First-principles data

GeO2 (C2/m), -0.5% uniaxial strain along [001] / HSE06 hybrid DFT (remark: doubtful) / orientationally averaged effective hole mass (harmonic average): 3.596 m_0
wurtzite AlP / DFT-LDA / orientationally averaged effective hole mass (harmonic average): 0.448 m_0